Simulation summary

Formula & System & Functional & Remark & Result \\
\hline
anatase TiO$_{2}$(001) hydroxylated to 4.7 terminal OH groups/nm² & C atom (in C6H18N3O3Ti; bonded to 2 H, N and O) of the adsorbed product of the step O-Ti(NMe2)3* + O3 → O-Ti(NMe2)2(NMeCH2-OOOH)* (earlier: Ti(NMe2)4 binds at O-H and loses NMe2 as HNMe2), areal coverage of 0.78 per square nanometer & HSE06 ΔSCF on r2SCAN+rVV10 geometries & its lab check passed, but had no case like this; the real surface's full reconstruction is left out; the product may have lower forms & BE(C 1s) relative to E$_{vac}$ of the surface prior to adsorption (single-line experimental calibration) 292.26 eV \\
chlorinated α-Al$_{2}$O$_{3}$(0001) (5.1 terminal Cl/nm², 5.1 bridging OH/nm²) & C atom (in C4H13N2Si; bonded to 3 H and N; C-N 1.50 Å; one of 2 alike) of the adsorbed product of the step O-H* + SiH(NMe2)3 → O-SiH(NMe2)2* + HNMe2, areal coverage of 0.73 per square nanometer & PBEsol ΔSCF on r2SCAN+rVV10 geometries & its lab check passed, but had no case like this; the product may have lower forms & BE(C 1s) relative to E$_{vac}$ of the surface prior to adsorption (single-line experimental calibration) 292.32 eV \\
bare monoclinic-phase ZrO$_{2}$ ($\bar{1}$11) substrate & C atom (in C4H10N; bonded to 2 H, N and C; one of 2 alike) of reacted Ta(NtBu)(NEt2)3 (split into C12H29N3Ta (on O and Zr) and C4H10N (on Zr)), areal coverage of 0.56 per square nanometer & r2SCAN ΔSCF on r2SCAN+rVV10 geometries & its lab check passed, but had no case like this; other products may be lower & BE(C 1s) relative to E$_{vac}$ of the surface prior to adsorption (single-line experimental calibration) 290.16 eV \\
Si(100)-(2×1):H with H–Si–Si–H dimers & C atom (in C8H18N2Ni; bonded to 2 N and C) of the adsorbed product of the step Si-H* + Ni(iPr-amd)2 → Si-Ni(iPr-amd)* + HiPr-amd (iPr-amd = N,N'-diisopropylacetamidinato), areal coverage of 0.85 per square nanometer & PBEsol ΔSCF on r2SCAN+rVV10 geometries & its lab check passed, but had no case like this; the product may have lower forms; less sure, as electrons probably drifted into a level that the hole pulls down & BE(C 1s) relative to E$_{vac}$ of the surface prior to adsorption (single-line experimental calibration) 291.13 eV \\
hydrogen-terminated diamond(111) with one H per top C atom & surface C atom (bonded to 3 C, and to Hf of the adsorbate; 0.1 Å above the adsorbate-free surface's top heavy atom) beside the adsorbed product of the step C-H* + HfCl4 → C-HfCl3* + HCl, areal coverage of 1.14 per square nanometer & HSE06 ΔSCF on r2SCAN+rVV10 geometries & its lab check passed, but had no case like this; the product may have lower forms & BE(C 1s) relative to E$_{vac}$ of the surface prior to adsorption (single-line experimental calibration) 287.48 eV; C 1s binding energy shift relative to the substrate peak -0.75 eV \\
clean 4H-SiC (11$\bar{2}$0) & surface C atom (bonded to 3 Si, and to C of the adsorbate; level with the adsorbate-free surface's top heavy atom) beside reacted InMe3 (split into CH3In (on C and Si), CH3 (on Si) and CH3 (on C)), areal coverage of 0.93 per square nanometer & HSE06 ΔSCF on r2SCAN+rVV10 geometries & its lab check passed, but had no case like this; other products may be lower & BE(C 1s) relative to E$_{vac}$ of the surface prior to adsorption (single-line experimental calibration) 288.23 eV; C 1s binding energy shift relative to the substrate peak 0.33 eV \\
clean Ru(0001) surface & C atom (in CO; bonded to O, and to Ru of the surface) of the adsorbed product of the step W(CO)6 → W(CO)5* + CO*, areal coverage of 0.99 per square nanometer & PBEsol ΔSCF on r2SCAN+rVV10 geometries & its lab check passed, but had no case like this; the product may have lower forms & C 1s core-level binding energy relative to E$_{F}$ (calibrated against one experimental peak) 285.63 eV \\
clean AlN(10$\bar{1}$0) & C atom (bonded to 2 F, and to N and Al of the surface) of intact adsorbed CF2, areal coverage of 1.08 per square nanometer & HSE06 ΔSCF on r2SCAN+rVV10 geometries & its lab check passed, but had no case like this; at best metastable, as a reacted form is lower & BE(C 1s) relative to E$_{vac}$ of the surface prior to adsorption (single-line experimental calibration) 293.31 eV \\
hydroxyl-terminated monoclinic HfO$_{2}$ ($\bar{1}$11) (terminal OH: 2.3 nm⁻², bridging OH: 2.3 nm⁻², H$_{2}$O: 2.3 nm⁻²) & C atom (in C9H21O3Ti; bonded to H, O and 2 C; one of 3 alike) of the adsorbed product of the step O-H* + Ti(OiPr)4 → O-Ti(OiPr)3* + iPrOH, areal coverage of 0.76 per square nanometer & PBEsol ΔSCF on r2SCAN+rVV10 geometries & its lab check passed, but had no case like this; the product may have lower forms & BE(C 1s) relative to E$_{vac}$ of the surface prior to adsorption (single-line experimental calibration) 291.06 eV \\
clean W(110) surface & C atom (bonded to 3 H and N; one of 2 alike) of intact adsorbed HNMe2, areal coverage of 0.88 per square nanometer & PBEsol ΔSCF on r2SCAN+rVV10 geometries & its lab check passed, but had no case like this & C 1s core-level binding energy relative to E$_{F}$ (calibrated against one experimental peak) 285.68 eV \\
bare Al(111) & C atom (in C6O5W; bonded to W, and to 3 Al of the surface) of reacted W(CO)6 (split into C6O5W (on Al) and O (on Al)), coverage 0.91 per nm² & r2SCAN ΔSCF on r2SCAN+rVV10 geometries & its lab check passed, but had no case like this; other products may be lower & C 1s core-level binding energy relative to E$_{F}$ (calibrated against one experimental peak) 281.47 eV \\
bare wurtzite ZnO(10-10) & C atom (in C2H5; bonded to 3 H and C) of the adsorbed product of the step ZnEt2 → ZnEt* + Et*, coverage 0.75 per nm² & r2SCAN ΔSCF on r2SCAN+rVV10 geometries & its lab check passed, but had no case like this; the product may have lower forms & BE(C 1s) relative to E$_{vac}$ of the surface prior to adsorption (single-line experimental calibration) 289.36 eV \\
clean (0001) surface of β-Si$_{3}$N$_{4}$ & C atom (bonded to 3 H and N; C-N 1.47 Å; one of 9 alike) of intact adsorbed Ta(NMe2)5, areal coverage of 0.67 per square nanometer & HSE06 ΔSCF on r2SCAN+rVV10 geometries & its lab check passed, but had no case like this; the surface is metastable, as it has a lower form; at best metastable, as a reacted form is lower & BE(C 1s) relative to E$_{vac}$ of the surface prior to adsorption (single-line experimental calibration) 291.60 eV \\
clean NiSi(010) (Pnma setting, b the shortest axis) & C atom (bonded to N and 3 C; one of 2 alike) of intact adsorbed W(NtBu)2(NMe2)2, areal coverage of 0.44 per square nanometer & RPBE ΔSCF on r2SCAN+rVV10 geometries & its lab check passed, but had no case like this; the thin slab distorts; the surface is metastable, as it has a lower form; partly dissociated, with a bond stretched by over 18% & C 1s core-level binding energy relative to E$_{F}$ (calibrated against one experimental peak) 286.13 eV \\
SiO$_{2}$(101) (α-cristobalite, single SiOH: 4.9 nm⁻²) & C atom (bonded to H, 2 C and Sr; one of 10 alike) of intact adsorbed SrCp2, areal coverage of 0.61 per square nanometer & r2SCAN ΔSCF on r2SCAN+rVV10 geometries & its lab check passed, but had no case like this & BE(C 1s) relative to E$_{vac}$ of the surface prior to adsorption (single-line experimental calibration) 288.33 eV \\
bare Cu(111) & C atom (bonded to 2 H and 2 C) of intact adsorbed (3-aminopropyl)triethoxysilane, coverage 0.67 per nm² & r2SCAN ΔSCF on r2SCAN+rVV10 geometries & its lab check passed, but had no case like this & C 1s core-level binding energy relative to E$_{F}$ (calibrated against one experimental peak) 284.93 eV \\
clean In$_{2}$O$_{3}$(111) (bixbyite, space group Ia-3) & C atom (bonded to 3 H and N; 4.9 Å above the adsorbate-free surface's top heavy atom; one of 2 alike) of intact adsorbed Hf(NEtMe)4, areal coverage of 0.56 per square nanometer & PBEsol ΔSCF on r2SCAN+rVV10 geometries & its lab check passed, but had no case like this & BE(C 1s) relative to E$_{vac}$ of the surface prior to adsorption (single-line experimental calibration) 290.64 eV \\
clean GaAs(110) & C atom (bonded to H, O and 2 C) of intact adsorbed iPrOH, areal coverage of 0.74 per square nanometer & r2SCAN ΔSCF on r2SCAN+rVV10 geometries & its lab check passed, but had no case like this & BE(C 1s) relative to E$_{vac}$ of the surface prior to adsorption (single-line experimental calibration) 292.00 eV \\
chlorine-passivated Si$_{0.5}$Ge$_{0.5}$(100)-2×1 surface (one Cl on each dimer atom) & C atom (in C2H6Al; bonded to 3 H and Al; one of 2 alike) of reacted AlMe3 (split into C2H6AlCl (with Cl from the slab, on Cl) and CH3 (on Si)), areal coverage of 0.82 per square nanometer & HSE06 ΔSCF on r2SCAN+rVV10 geometries & its lab check passed, but had no case like this; one random arrangement of the alloy; other products may be lower & BE(C 1s) relative to E$_{vac}$ of the surface prior to adsorption (single-line experimental calibration) 288.52 eV \\
clean GaN(10$\bar{1}$0) & C atom (bonded to 2 H and C, and to Ga of the surface) of intact adsorbed C2H4, areal coverage of 1.01 per square nanometer & PBEsol ΔSCF on r2SCAN+rVV10 geometries & its lab check passed, but had no case like this & BE(C 1s) relative to E$_{vac}$ of the surface prior to adsorption (single-line experimental calibration) 288.64 eV \\
clean (010) surface of β-Ga$_{2}$O$_{3}$ & C atom (in CH3AlCl; bonded to 3 H and Al) of reacted AlMe2Cl (split into CH3AlCl (on Ga and O) and CH3 (on Ga)), areal coverage of 0.73 per square nanometer & r2SCAN ΔSCF on r2SCAN+rVV10 geometries & its lab check passed, but had no case like this; the surface is metastable, as it has a lower form; other products may be lower & BE(C 1s) relative to E$_{vac}$ of the surface prior to adsorption (single-line experimental calibration) 289.30 eV \\
clean Mo(110) surface & C atom (in C4H12N2Ti; bonded to 3 H and N; C-N 1.44 Å) of the adsorbed product of the step Ti(NMe2)3* → Ti(NMe2)2* + NMe2* (earlier: Ti(NMe2)4 dissociates at its bond to NMe2), areal coverage of 0.89 per square nanometer & r2SCAN ΔSCF on r2SCAN+rVV10 geometries & its lab check passed, but had no case like this; the product may have lower forms; the hole is probably overscreened in this small cell & C 1s core-level binding energy relative to E$_{F}$ (calibrated against one experimental peak) 285.65 eV \\
clean Co(0001) surface & C atom (bonded to H, C and N; one of 2 alike) of intact adsorbed 1,3-dimethylimidazol-2-ylidene, areal coverage of 1.19 per square nanometer & r2SCAN ΔSCF on r2SCAN+rVV10 geometries & its lab check passed, but had no case like this; the hole is probably overscreened in this small cell; a charge-transfer final state, so the main line may lie higher & C 1s core-level binding energy relative to E$_{F}$ (calibrated against one experimental peak) 285.96 eV \\
bare CoSi$_{2}$(111) slab whose topmost trilayer is Si–Co–Si & C atom (bonded to 3 H and Al) of intact adsorbed AlMeCl2, areal coverage of 0.91 per square nanometer & r2SCAN ΔSCF on r2SCAN+rVV10 geometries & its lab check passed, but had no case like this; at best metastable, as a reacted form is lower & C 1s core-level binding energy relative to E$_{F}$ (calibrated against one experimental peak) 283.03 eV \\
bare Ir(111) & C atom (bonded to 3 H and Si; one of 2 alike) of intact adsorbed SiMe2Cl2, coverage 0.98 per nm² & RPBE ΔSCF on r2SCAN+rVV10 geometries & its lab check passed, but had no case like this; at best metastable, as a reacted form is lower & C 1s core-level binding energy relative to E$_{F}$ (calibrated against one experimental peak) 283.99 eV \\